First-principles data

| formula | symmetry | method | remark | mixing enthalpy with respect to I4/mcm BaZrO3 and I4/mcm BaSnO3 [meV per atom] |
|---|---|---|---|---|
| cubic Ba2ZrSnO6 | Fm-3m | rigid-ion Morse (force field) | doubtful | -0.746 |